DFT results

monoclinic Ca2Pt2Al3 in C2/m
functional: r2SCAN
resistivity times mean free path along worst axis: 29.9 ×10⁻¹⁶ Ω m²

orthorhombic Sr3Zn4Si4 in Immm
functional: r2SCAN
resistivity times mean free path along worst axis: 150 ×10⁻¹⁶ Ω m²